a-In–Ga–Zn–O with cation ratio In:Ga:Zn = 3:1:1, O atom (bonded to 1 In and 3 Zn; 2.69 Å from the defect) at an O vacancy holding two H (charge +2; as one H on metal and a hydroxyl; the missing O was bonded to 1 In and 3 Zn; nearest metals In at 2.0 Å, Zn at 2.1 Å, Zn at 2.3 Å, Zn at 2.8 Å and Zn at 3.1 Å) by LAK on r²SCAN geometries (remark: such values missed their lab check; a learned potential made the glass) -> oxygen-17 quadrupolar coupling C_Q 1.87 MHz
InGaZnO4 in a low-density amorphous state at 4.75 g/cm³, O atom (bonded to 2 In and 1 Ga; 3.85 Å from the defect) at an O vacancy holding one H (charge +1; as H on metal; the missing O was bonded to 2 Ga and 1 Zn; nearest metals Zn at 2.0 Å, Ga at 2.5 Å, Ga at 3.3 Å, In at 3.6 Å and In at 3.7 Å) by r²SCAN (remark: such values missed their lab check; a learned potential made the glass; includes a lasting rearrangement of the glass) -> oxygen-17 quadrupolar coupling C_Q 4.57 MHz, electric-field-gradient (EFG) asymmetry η 0.29
a-In–Ga–Zn–O with cation ratio In:Ga:Zn = 1:1:2, O atom (bonded to 1 In and 3 Zn; 3.66 Å from the defect) at an O vacancy holding two H (charge +2; as one H on metal and a hydroxyl; the missing O was bonded to 3 In and 1 Zn; nearest metals Zn at 1.9 Å, In at 2.0 Å, In at 2.3 Å, In at 2.9 Å and Zn at 3.7 Å) by LAK on r²SCAN geometries (remark: such values missed their lab check; a learned potential made the glass) -> oxygen-17 quadrupolar coupling C_Q 1.80 MHz
a-In–Ga–Zn–O with cation ratio In:Ga:Zn = 1:3:2, O atom (bonded to 2 Ga and 1 Zn at 1.83 to 2.17 Å), undefected host, quenched structure no. 2 by r²SCAN with semicore states (remark: such values missed their lab check; a learned potential made the glass) -> oxygen-17 quadrupolar coupling C_Q 4.18 MHz
a-In–Ga–Zn–O with cation ratio In:Ga:Zn = 1:2:1, O atom (bonded to 3 In and 1 Ga at 1.89 to 2.37 Å), undefected host, quenched structure no. 1 by LAK on r²SCAN geometries (remark: such values missed their lab check; a learned potential made the glass) -> oxygen-17 quadrupolar coupling C_Q 4.54 MHz
a-In–Ga–Zn–O with cation ratio In:Ga:Zn = 2:3:1, O atom (bonded to 2 Ga and 1 Zn; 1.96 Å from the defect) at an O vacancy holding one H (charge +1; as H on metal; the missing O was bonded to 1 In, 2 Ga and 1 Zn; nearest metals Ga at 2.0 Å, Ga at 2.2 Å, Zn at 2.2 Å, In at 2.6 Å and Ga at 2.9 Å) by LAK on r²SCAN geometries (remark: such values missed their lab check; a learned potential made the glass; includes a lasting rearrangement of the glass; the sign means little, as η is near 1) -> oxygen-17 quadrupolar coupling C_Q 4.68 MHz
a-In–Ga–Zn–O with cation ratio In:Ga:Zn = 3:1:2, O atom (bonded to 3 In and 1 Zn; 2.57 Å from the defect) at interstitial H (charge +1; as a hydroxyl; nearest metals In at 2.6 Å, In at 2.6 Å, In at 2.7 Å, Ga at 2.8 Å and Ga at 2.9 Å) by r²SCAN (remark: such values missed their lab check; a learned potential made the glass; the sign means little, as η is near 1) -> oxygen-17 quadrupolar coupling C_Q -2.66 MHz, electric-field-gradient (EFG) asymmetry η 0.98
amorphous In-Zn mixed oxide with a molar In-to-Zn ratio of 5:1, O atom (bonded to 4 In at 2.17 to 2.48 Å), undefected host, quenched structure no. 1 by LAK on r²SCAN geometries (remark: such values missed their lab check; a learned potential made the glass) -> oxygen-17 quadrupolar coupling C_Q -1.77 MHz
a-In–Ga–Zn–O with cation ratio In:Ga:Zn = 5:1:6, O atom (bonded to 2 In and 2 Zn; 3.67 Å from the defect) at interstitial H (charge -1; as a hydroxyl; nearest metals Zn at 2.1 Å, In at 2.4 Å, Zn at 2.5 Å, Zn at 2.6 Å and Zn at 2.9 Å) by LAK on r²SCAN geometries (remark: such values missed their lab check; a learned potential made the glass; the structure isn't a minimum in HSE06; it may ionize in a larger cell; metals trap two of the electrons, and in HSE06 such forms are almost never as stable as charge +1; includes a lasting rearrangement of the glass) -> oxygen-17 quadrupolar coupling C_Q 2.09 MHz
amorphous In-Ga oxide (In:Ga = 1:5), O atom (bonded to 1 In and 2 Ga; 2.79 Å from the defect) at interstitial H (charge -1; as H on metal; nearest metals Ga at 1.6 Å, Ga at 2.0 Å, Ga at 2.4 Å, In at 3.1 Å and Ga at 3.2 Å) by r²SCAN (remark: such values missed their lab check; a learned potential made the glass; usually not the lowest form at this charge; the sign means little, as η is near 1) -> oxygen-17 quadrupolar coupling C_Q 5.07 MHz, electric-field-gradient (EFG) asymmetry η 0.90
a-In–Ga–Zn–O with cation ratio In:Ga:Zn = 2:1:1, O atom (of a hydroxyl; neighbours In at 2.22 Å (which has 5 O), In at 2.30 Å (6 O), In at 2.45 Å (6 O); H at 0.986 Å; 0.99 Å from the defect) at interstitial H (charge +1; as a hydroxyl; nearest metals In at 2.6 Å, Ga at 2.6 Å, In at 2.6 Å, Ga at 2.6 Å and In at 2.9 Å) by HSE06 on r²SCAN geometries (remark: such values missed their lab check; a learned potential made the glass; includes a lasting rearrangement of the glass; the sign means little, as η is near 1) -> oxygen-17 quadrupolar coupling C_Q 5.19 MHz, electric-field-gradient (EFG) asymmetry η 0.88
In2O3 with an amorphous structure, O atom (bonded to 4 In at 2.06 to 2.52 Å), undefected host, quenched structure no. 4 by r²SCAN with semicore states (remark: such values missed their lab check; a learned potential made the glass; the sign means little, as η is near 1) -> oxygen-17 quadrupolar coupling C_Q 3.37 MHz